We ran r2SCAN with semicore states on a Zn atom (bonded to 4 O at 1.92 to 2.07 Å) in amorphous oxide with a metal composition of In:Ga:Zn = 2:1:2 (sample 1, generated by quenching, no defect introduced) (remark: such values missed their lab check; a learned potential made the glass) and found that its quadrupole coupling C_Q of ⁶⁷Zn is -23.2 MHz.

We ran DFT (r2SCAN) on the Σ7 (21-30)[0001] symmetric tilt grain boundary in hcp Ru (remark: not checked against measurements) and found that its work of separation is 5.22 J/m².

When V_{As} in GaAs (overall spin moment 0 μB when the defect charge is +3, 1 μB when it is +2) is calculated with DD-r2SCAN (remark: one charge is never the lowest (negative U)), the transition level above valence band (+3/+2) is 0.19 eV and the transition level below conduction band (+3/+2) is 1.16 eV.

When the splitting of a free SiBrI molecule into neutral SiI and Br fragments is calculated with r2SCAN-D4//ωB97X-D3(BJ) (remark: not checked against measurements), the bond dissociation energy at 0 K is 3.63 eV.

We ran rev-vdW-DF2 on adsorbed Ti(HCl)(NH2)Cl on N/Ti-terminated TiN(100) and found that its Ti-N bond length within the adsorbate is 2.03 Å and its longest N-H bond length within the adsorbate is 1.03 Å.

We ran ωB97M-V/SMD//B3LYP-D4 on the first transition state in the aqueous cleavage of the Si-C bond of SiF3-CH(SiH3)2 (a cluster model of SiC or SiCO) by HF (3 further explicit waters, etchant at 1 mol/L, associative path; at this point: Si-F forms and H transfer) and found that its Si-C Wiberg bond order (bond to the leaving group) is 0.81, its intrinsic atomic orbital charge on the central Si is 1.99 e, its intrinsic atomic orbital charge on the leaving C is -1.32 e and its Si-F Wiberg bond order (forming bond) is 0.14.

We ran transition-state theory on rev-vdW-DF2//r2SCAN+rVV10 on the reaction O-H* + Hf(MeCp)2Me(OMe) → O-Hf(MeCp)2(OMe)* + CH4 (Hf(MeCp)2Me(OMe) = methoxo(methyl)bis(methylcyclopentadienyl)hafnium) at a full inhibitor layer of trimethoxy(propyl)silane (bound by Si(nPr)(OMe)3 + H* → SiC5H13O2* + CH4O; 2.5 per nm²), less one molecule per cell, on amorphous HfO2 with 6.7 OH per nm² (1.19 nm² cell, gas at 10 Pa) (remark: not checked against measurements; a spectator ligand has slipped on or left its metal; one patch of a glass that a learned potential made; with estimated vibrations) and found that its log10 of the net rate per site in s⁻¹, ignoring competing reactions (150 °C) is -17.4, its log10 of the net rate per site in s⁻¹, ignoring competing reactions (250 °C) is -15.0 and its log10 of the net rate per site in s⁻¹, ignoring competing reactions (350 °C) is -13.4.

We ran r2SCAN on HSE06 geometries on Au_{i} in alpha-quartz SiO2 (charge +2, spin 1/2, about C2 symmetry, nucleus: O with 2 Si at 1.70 Å and 1 Au at 2.04 Å, 2.04 Å from the atom with the most spin, mean of 2 alike) and found that its quadrupole coupling eQVzz/h of ¹⁷O is 6.83 MHz and its net spin on the atom (in its Voronoi cell) is 0.074 electrons.

When gaseous SiH2(OEt)2 (name: diethoxysilane) is calculated with ωB97X-D3(BJ), the Hirshfeld charge on the Si atom is 0.44 e, the Hirshfeld charge on each lone H on the central Si is -0.08 e and the Hirshfeld charge on each ethoxo ligand is -0.14 e.

When Ge_{Ga}–H_{i} in β-Ga2O3 (q = 0, 4-coordinate Ga site, point group C1) is calculated with RPBE at r2SCAN's lattice, the bond length H-Ge (at the defect) is 1.577 Å.

We ran DFT (r2SCAN) on a Ga atom (bonded to 4 O; 2.32 Å from the defect) at interstitial H (charge +1; as a hydroxyl; nearest metals Ga at 2.3 Å, Zn at 2.5 Å, Zn at 2.6 Å, Ga at 2.6 Å and Zn at 2.8 Å) in non-crystalline InGaZnO4 formed by cooling at 270 kelvin per picosecond (remark: such values missed their lab check; a learned potential made the glass; includes a lasting rearrangement of the glass) and found that its quadrupole coupling C_Q of ⁷¹Ga is 12.9 MHz and its field-gradient asymmetry η is 0.80.

We ran DFT (r2SCAN) on tin substituting for gallium together with added hydrogen near the amorphous SiO2/amorphous InGaZnO4 interface (6.3 Å from interface 1 on the amorphous InGaZnO4 side) (remark: one site in one model; an unsure charge correction; not checked against measurements) and found that its passivation reaction energy (negative if exothermic) exchanging atoms with H2 molecules (Fermi level at mid-gap of amorphous InGaZnO4) is -1.46 eV.